Compound & Symmetry & Case & Functional & Remark & Formation energy E_f [eV] \\
\hline
Al2CS & R3m & neutral O interstitial, 28-atom cell, from the pure elements & MACE-MPA-0 (machine-learned potential) & - & -1.42 \\
rhombohedral NbSi3C4 & R3m, No. 160 & neutral V_C defect (site 2 of 4), 32-atom supercell, elemental reference states & rev-vdW-DF2 & doubtful: it includes the strain energy of another functional's geometry & 0.75 \\
scheelite-type CaZnF4 & - & neutral V_Ca defect, 24-atom supercell, elemental reference states & DFT (PBEsol) & doubtful: it includes the strain energy of another functional's geometry & 13.32 \\
monoclinic NbS2Cl2 & C2/m, No. 12 & neutral V_S defect (site 1 of 2), 30-atom supercell, elemental reference states & PET-OMat-S+D3(BJ) (machine-learned potential) & - & 1.18 \\
tetragonal Pd5CdSe & P4/mmm, No. 123 & neutral V_Pd defect (12-fold site), 28-atom supercell, elemental reference states & DFT (r2SCAN) & doubtful: it includes the strain energy of another functional's geometry & 1.49 \\
InGa3Al2N6 & Cm & neutral N vacancy (next to 1 Al, 1 Ga and 2 In), 36-atom cell, from the pure elements & DFT (PBE) & - & 2.36 \\
tetragonal SrAg2Si2 & I4/mmm, No. 139 & neutral Ag_Si defect, 25-atom supercell, elemental reference states & DFT (PBEsol) & - & 0.88 \\
tetragonal MgAl2S2Se2 & I41md, No. 109 & neutral Al_i defect, 28-atom supercell, elemental reference states & revPBE & doubtful: it includes the strain energy of another functional's geometry & 3.23 \\